Ga2In2AlN5 [R-3m] by hybrid DFT (HSE06) → calculated Eg (direct) 2.576 eV
MgCaTe2 [P4/mmm] by DFT (r2SCAN) → calculated Eg (direct) 1.354 eV
ZrTeS4 [No. 10], shear strain of +3.6% between the [100] and [010] directions by SOGGA11-X → calculated Eg (direct) 3.072 eV
AlBN2 [No. 31] by DD-RSH-CAM → calculated Eg (direct) 6.832 eV
B3AlP3As [Amm2], at 1.5 GPa by hybrid DFT (HSE06) → calculated Eg (direct) 0.739 eV
SnSc4Se7 [No. 164] by HISS → calculated Eg (direct) 2.150 eV
RbNaBe2P2 [P4mm] by WC → calculated Eg (direct) 0.848 eV
RbSe [Immm] by GW (G₀W₀@PBEsol) → calculated Eg (direct) 3.390 eV